PBE predicts that monoclinic Zn3P2O8 (C2/c, #15) (-2.4% uniaxial strain along [001]) has a maximum distance from P to its first-shell neighbors of 1.580 Å and an avg. transverse strain εT of 0.570 %.
rev-vdW-DF2 predicts that orthorhombic PbGePBr (Pmn21, #31) (+1% biaxial strain in the (010) plane) has a maximum distance from P to its first-shell neighbors of 2.464 Å and a relative change in the (010) interplanar spacing of -0.711 %.
PBEsol predicts that orthorhombic ordered NiP0.5As0.5 (Amm2, #38) (+3% uniaxial strain along [010]) has a maximum distance from P to its first-shell neighbors of 2.389 Å and an avg. transverse strain εT of -1.025 %.
PBE predicts that triclinic Al3Ga3AsP5 (P1, #1) has a maximum distance from P to its first-shell neighbors of 2.403 Å.
PBEsol predicts that monoclinic ordered GaP0.4As0.4Sb0.2 (Cm, #8) (+1% biaxial strain in the (001) plane) has a maximum distance from P to its first-shell neighbors of 2.408 Å and a relative change in the (001) interplanar spacing of -0.720 %.
r2SCAN predicts that monoclinic ordered Ta0.5Nb0.5As0.5P0.5 (Cm, #8) (-2.4% uniaxial strain along [010]) has a maximum distance from P to its first-shell neighbors of 2.575 Å and an avg. transverse strain εT of 0.832 %.
PBE gives murashkoite (FeP) a maximum distance from P to its first-shell neighbors of 2.609 Å.
PBEsol gives olivine FeLiPO4 (remark: not the ground state) a maximum distance from P to its first-shell neighbors of 1.569 Å.
PBE predicts that monoclinic ordered Ga0.4Al0.6P0.4As0.6 (Cm, #8) (+1.2% biaxial strain in the (001) plane) has a maximum distance from P to its first-shell neighbors of 2.417 Å and a relative change in the (001) interplanar spacing of -1.014 %.
PBE predicts that InGa3P3Sb (Pmm2) (+1.2% uniaxial strain along [100]) has a maximum distance from P to its first-shell neighbors of 2.585 Å and an avg. transverse strain εT of -0.255 %.
PBEsol gives monoclinic Pb2P2S7 (C2, #5) (+1% uniaxial strain along [001]) a maximum distance from P to its first-shell neighbors of 2.153 Å and an avg. transverse strain εT of -0.464 %.
PBE predicts that orthorhombic ordered InP0.4As0.4Sb0.2 (Imm2, #44) (-1.5% biaxial strain in the (001) plane) has a maximum distance from P to its first-shell neighbors of 2.610 Å and a relative change in the (001) interplanar spacing of 1.566 %.
PBEsol gives orthorhombic SnPbPF (Amm2, #38) (at 1 GPa) a maximum distance from P to its first-shell neighbors of 2.795 Å and a dilatation ΔV/V of -2.456 %.
PBE predicts that orthorhombic ordered In0.5Ga0.5P0.5As0.5 (Pmm2, #25) (-0.5% biaxial strain in the (100) plane) has a maximum distance from P to its first-shell neighbors of 2.564 Å and a relative change in the (100) interplanar spacing of 0.306 %.
PBE gives beta-WP2 (+0.5% biaxial strain in the (100) plane) a maximum distance from P to its first-shell neighbors of 2.176 Å and a relative change in the (100) interplanar spacing of -0.318 %.
PBE gives orthorhombic CuMgPCl (Pmm2, #25) a maximum distance from P to its first-shell neighbors of 2.502 Å.
PBEsol gives orthorhombic ordered In0.75Ga0.25P0.5As0.5 (Amm2, #38) a maximum distance from P to its first-shell neighbors of 2.553 Å.
PBE predicts that orthorhombic In2Sr4PN (Amm2, #38) (-1% uniaxial strain along [100]) has a maximum distance from P to its first-shell neighbors of 3.026 Å and an avg. transverse strain εT of 0.335 %.
PBE predicts that MnP-type WP (Pnma) (+2.25% biaxial strain in the (001) plane) has a maximum distance from P to its first-shell neighbors of 2.914 Å and a relative change in the (001) interplanar spacing of -1.744 %.
PBEsol gives orthorhombic Ga3PAs2 (Pmm2, #25) (+2% biaxial strain in the (100) plane) a maximum distance from P to its first-shell neighbors of 2.407 Å and a relative change in the (100) interplanar spacing of -0.947 %.
r2SCAN gives orthorhombic K2PO3F (Pnma, #62) (-1.2% uniaxial strain along [100]) a maximum distance from P to its first-shell neighbors of 1.647 Å and an avg. transverse strain εT of 0.253 %.
PBE gives monoclinic MoVTa2P4 (Pm, #6) (-1% uniaxial strain along [010]) a maximum distance from P to its first-shell neighbors of 2.953 Å and an avg. transverse strain εT of 0.212 %.
PBEsol predicts that InAuAl2P4 (Pmm2) (-2.4% uniaxial strain along [010]) has a maximum distance from P to its first-shell neighbors of 2.555 Å and an avg. transverse strain εT of 0.806 %.
PBEsol gives monoclinic CdP4 (P21/c, #14) (+0.75% uniaxial strain along [001]) a maximum distance from P to its first-shell neighbors of 2.273 Å and an avg. transverse strain εT of -0.218 %.
PBE predicts that orthorhombic WCoP (Pnma, #62) (+0.5% biaxial strain in the (001) plane) has a maximum distance from P to its first-shell neighbors of 2.627 Å and a relative change in the (001) interplanar spacing of -0.408 %.
PBEsol predicts that monoclinic ordered NbAs0.5P0.5 (Pc, #7) (-0.75% uniaxial strain along [001]) has a maximum distance from P to its first-shell neighbors of 2.584 Å and an avg. transverse strain εT of 0.203 %.
PBE gives orthorhombic ordered GaP0.75Sb0.25 (Amm2, #38) a maximum distance from P to its first-shell neighbors of 2.479 Å.
PBE predicts that orthorhombic PbBaPI (Pmm2, #25) (at 2 GPa) has a maximum distance from P to its first-shell neighbors of 3.016 Å and a dilatation ΔV/V of -10.05 %.
PBEsol predicts that monoclinic ordered GaP0.5As0.5 (Cm, #8) (-1.5% uniaxial strain along [100]) has a maximum distance from P to its first-shell neighbors of 2.378 Å and an avg. transverse strain εT of 0.372 %.
rev-vdW-DF2 gives monoclinic ordered MnPS1.5Se1.5 (Cm, #8) (-0.5% biaxial strain in the (001) plane) a maximum distance from P to its first-shell neighbors of 2.226 Å and a relative change in the (001) interplanar spacing of 0.235 %.
PBE gives monoclinic InP3O9 (Cc, #9) (-0.8% biaxial strain in the (001) plane) a maximum distance from P to its first-shell neighbors of 1.612 Å and a relative change in the (001) interplanar spacing of 0.565 %.
r²SCAN+D3(BJ) gives PAsO4 (Pnma) (-3% biaxial strain in the (100) plane) a maximum distance from P to its first-shell neighbors of 1.563 Å and a relative change in the (100) interplanar spacing of 2.978 %.